Calculated properties

## indium(III) arsenide (F-43m), one-dimensional strain normal to (110), laterally clamped
DFT-PBEsol results
σ_true (tension, ε = 18%): 10.3 GPa
σ_true (tension, ε = 21%): 10.9 GPa
σ_true (tension, ε = 24%): 11.1 GPa
σ_true (tension, ε = 27%): 11.1 GPa
σ_true (tension, ε = 30%): 10.9 GPa
σ_true (tension, ε = 33%): 10.5 GPa